Simulation summary

1. LiCu2Ge (space group Fm-3m): r2SCAN total magnetic moment per atom 0.00 μB/atom
2. Lu3Ir (space group Pnma): r²SCAN+rVV10 total magnetic moment per atom 0.00 μB/atom
3. K2PdAs (space group Cmcm): PBEsol total magnetic moment per atom 0.10 μB/atom
4. Ti2CP (space group P63/mmc): r2SCAN total magnetic moment per atom 0.00 μB/atom